{"formula": "CePt2RhB", "sg": "P4/mmm", "xc": "v2-sregTM", "calculated E_gap [eV]": 0.00}
{"formula": "Cs2MnCl6", "sg": "Fm-3m", "case": "neutral Mn interstitial, 36-atom cell", "xc": "PBEsol+DMFT", "max. long-lived d moment (PM state) [μ_B]": 4.390, "largest equal-time local magnetic moment of any d shell [μ_B]": 4.469}
{"formula": "CaAg2GeSi", "sg": "I4mm", "case": "neutral Ge_Si, simulation box of 25 atoms", "xc": "DFT-PBEsol", "mean density of states in a window of roughly ±0.4 eV centred on EF [states/eV per atom]": 0.306}
{"formula": "BaLaTe2", "sg": "R3m", "case": "Eu substituting for Ba, 1 in 7", "xc": "DFT-r2SCAN", "mean density of states in a window of roughly ±0.4 eV centred on EF [states/eV per atom]": 0.567, "spin polarization near EF [%]": 10.03, "total spin moment per cell [μ_B]": 7.502, "largest atomic spin magnetic moment [μ_B]": 6.605}
{"formula": "VHf2NbC4", "sg": "C2/m", "case": "(010) surface, 7.9 Å film", "xc": "HSEsol", "calculated E_gap [eV]": 0.00}
{"formula": "cinnabar-type HgSe", "sg": "P3221", "case": "C substituting for Se, 1 in 12", "xc": "r2SCAN+D3(BJ)-ATM", "remark": "doubtful: it includes the strain energy of another functional's geometry", "substitution energy [eV]": 5.66}
{"formula": "Cs2PdSb2", "sg": "Cmcm", "case": "(010) surface plane, 15.1 Å thick layer", "xc": "PET-OMat-S (machine-learned potential)", "surface energy γ [J m-2]": 0.11}
{"formula": "NbW3Mo2", "sg": "P4/mmm", "xc": "PET-OMat-S (machine-learned potential)", "ΔHf [eV/atom]": -0.06}